SevenNet-0 (machine-learned potential) run on RuRh4Al5 in P4/mmm (remark: without LO-TO splitting) finished: top optical phonon = 366 cm-1
PBEsol run on B2CdO6Pb in No. 148, +2.4% isotropic strain within the (10-10) plane finished: static permittivity = 12.5
SCAN run on LaIn2Al in P4/mmm (remark: doubtful: it includes the strain energy of another functional's geometry) finished: energy of formation = -0.52 eV/atom
LDA run on PdO2 in P-3m1 (remark: doubtful: it relaxed to a cell whose proportions differ from the given one's by over 8%) finished: static permittivity = 14.3
PBEsol run on Ge2LaPt2Sc in No. 164 finished: volume = 19.4 Å³/atom
PBEsol run on MgCd4Se5 in I-4m2 finished: mean electron mass = 0.08 m_e
PET-OMat-S (machine-learned potential) run on Au2InY3 in No. 123, -1% isotropic strain within the (100) plane finished: lowest optical phonon at the zone centre (negative if imaginary) = 44.61 cm⁻¹
GAM run on Pd5Se2Sn in No. 139, +3% (001) biaxial strain, out-of-plane dimension fixed finished: density of states within about 0.2 eV of the Fermi level = 0.529 states/eV per atom
HSE06 run on SrAg2Al in R3m finished: density of states within about 0.2 eV of the Fermi level = 0.443 states/eV per atom, mean Fermi velocity = 7.635 10⁵ m/s
r2SCAN+D3(BJ) run on YBr3 (yttrium bromide) in No. 148 finished: volume = 34.7 Å³/atom
HSE06 run on Cl3K2Tl in No. 71 finished: theoretical smallest direct gap = 4.950 eV
r2SCAN run on MnNi7 in Fm-3m, -2.25% biaxial strain in the (001) plane finished: density of states within about 0.2 eV of the Fermi level = 0.891 states/eV per atom, spin polarisation near the Fermi level = -68.37 %, largest spin moment on one atom = 3.534 μB, energy relative to the unstrained cell = 9.784 meV/atom, mean in-plane stress, positive in tension = -6.986 GPa
PBEsol run on RuCuZn2 in P4/mmm finished: lowest optical phonon at the zone centre (negative if imaginary) = 120.2 cm⁻¹, resistivity from phonons at 300 K (in the basal plane) = 6.461 μΩ cm, resistivity from phonons at 300 K (along c) = 11.92 μΩ cm, electron-phonon coupling constant λ = 0.155, electrons' mean free path at 300 K = 17.33 nm
LDA run on ordered RbSi0.5Ge0.5H3 in No. 6 finished: mean electron mass = 0.96 m_e
PBEsol run on HgZn2Se3 in Cc finished: theoretical band gap = 0.37 eV
r2SCAN run on BiTaO4 (bismuth tantalate) in No. 2 finished: energy of formation = -2.42 eV/atom
MACE-MPA-0 (machine-learned potential) run on GaN6Y5 in No. 10 finished: lowest optical phonon at the zone centre (negative if imaginary) = -100.4 cm⁻¹
LDA run on SSeSi in No. 9 finished: volume = 22.5 Å³/atom
LDA run on Ag2KO4P in No. 121 finished: mean electron mass = 0.40 m_e
PBEsol+D3(BJ) run on Bi2KMg4Sb in No. 123, uniaxial [001] strain of +0.8% finished: lowest optical phonon at the zone centre (negative if imaginary) = 44.36 cm⁻¹
PBEsol run on HfIr4TaZn2 in No. 123 (remark: without LO-TO splitting) finished: top optical phonon = 212 cm-1
optB86b-vdW run on BaGa2Ni2 in No. 12 finished: density of states within about 0.2 eV of the Fermi level = 0.727 states/eV per atom
PBEsol run on ordered Mg0.25Cd0.5Hg0.25Te in No. 111, external pressure of 2 GPa finished: volume = 32.5 Å³/atom
LDA run on ordered In0.25Ga0.75Sb in No. 160 finished: elastic constant C44 = 26.42 GPa, Poisson's ratio (Hill average) = 0.269, Vickers hardness (empirical estimate) = 4.303 GPa, longitudinal speed of sound in a polycrystal = 3.963 km/s, transverse speed of sound in a polycrystal = 2.227 km/s, elastic Debye temperature = 239.3 K